Calculated properties

Experiment gives ZrCd (P4/nmm) a = 3.124, c = 8.75 Å (B11). Calculations on tetragonal ZrCd (#129) with DFT (PBEsol) yield a density of 8.006 g/cm³, a mean distance to the nearest neighbour of 3.056 Å, a lattice constant a of 3.104 Å, a lattice constant c of 8.769 Å and a mean distance from the Cd site to its 14 nearest neighbours of 3.258 Å.